Computed values

Task: estimate the r2SCAN + defect scattering theory result for a defect pair of N at an interstitial site and a vacancy on the Ti sublattice in Al$_2$Ti in Cmmm, no. 65 (with lattice parameters ordered a < b) (remark: not checked against measurements).
Answer: direction-averaged residual resistivity per atomic percent in the dilute limit 58.3 μΩ cm per at.%, residual resistivity increase per at.% of defects along [100], dilute limit 41.7 μΩ cm per at.%, specific residual resistivity along the b axis (dilute limit) 61.4 μΩ cm per at.% and out-of-plane (c-axis) residual resistivity per at.%, dilute limit 71.8 μΩ cm per at.%